DFT results

a-InGaZnO₄, In atom (bonded to 4 O and 1 H; to 5 O without the defect; 1.82 Å from the defect) at an O vacancy holding two H (charge +2; as one H on metal and a hydroxyl; the missing O was bonded to 3 In and 1 Zn; nearest metals In at 1.8 Å, Zn at 2.0 Å, In at 2.4 Å, In at 2.6 Å and Ga at 3.5 Å) by DFT-r2SCAN (remark: such values missed their lab check, which had only other elements; a learned potential made the glass; includes a lasting rearrangement of the glass) => quadrupole coupling C_Q of ¹¹⁵In -82 MHz, field-gradient asymmetry η 0.57